Within HSE, tetragonal NbSi<sub>4</sub>C<sub>5</sub> [I-4] is found to have a minimum optical phonon frequency ω<sub>min</sub> at the Γ point (imaginary modes negative) of 89.49 cm^-1.